Computed values

Q: What does DFT-PBE give for luzonite-type InGa3P4 (P-43m)?
A: The enthalpy of mixing ΔH_mix from the F-43m end members InP and GaP is 17.23 meV per atom.